Simulation summary

| Crystal | Case | Method | Remark | ⁶⁷Zn quadrupole coupling C_Q (eQV_zz/h) [MHz] | Electric-field-gradient (EFG) asymmetry η |
|---|---|---|---|---|---|
| InGaZnO4 (amorphous, low density, 5.53 g/cm³) | Zn atom (bonded to 4 O at 1.94 to 2.16 Å), quenched, defect-free, sample ID 4 | r2SCAN meta-GGA | such values missed their lab check; a learned potential made the glass | -22.0 | 0.77 |